Calculated properties

AlBiO2Te (I4mm) by SevenNet-l3i5 (machine-learned potential) → ΔH_f -1.33 eV/atom
ordered Mg0.4Cd0.6S0.8Se0.2 (R3m), at the lattice parameters of Mg2Zn3S4Se by PBE → calculated energy band gap 1.92 eV
CoNi3Ge2Si2 (Pm) by AM05 → near-Fermi-level density of states (DOS, window half-width ≈ 0.2 eV) 0.283 states/eV per atom
AlScAs2 (Pnma) by MACE-MPA-0 (machine-learned potential) → ΔH_f -0.70 eV/atom
Dion–Jacobson layered perovskite Nb2LaCsO7 by HSE06@PBE → calculated minimum direct band gap 3.805 eV
Co5Fe (P-3m1) by SevenNet-l3i5 (machine-learned potential) → ΔH_f 0.07 eV/atom
rhombohedral BiAlO3 (R3c), -1% biaxial strain in the (0001) plane by MACE-MPA-0 (machine-learned potential) → V/N 11.4 Å³ per atom
ordered Hf0.5Zr0.25Ti0.25N (P2/m), under biaxial strain of +2% in the (100) plane by PBEsol → V/N 11.3 Å³ per atom